triclinic RbNaSiS$_{3}$ (P$\bar{1}$, no. 2) by r²SCAN+rVV10 -> effective mass of electrons at an angle of 16° to [1$\bar{1}$$\bar{1}$] 0.80 mₑ, electron effective mass m$_{e}$* at 15° from a 1.7 mₑ, effective mass of electrons (24° from the normal to the a–c plane) 3.4 mₑ
monoclinic Tl$_{2}$InPuCl$_{8}$ (P2/m, no. 10) by r²SCAN+rVV10 -> electron effective mass along the b axis 24 mₑ, effective mass of electrons at an angle of 2° to [10$\bar{1}$] 36 mₑ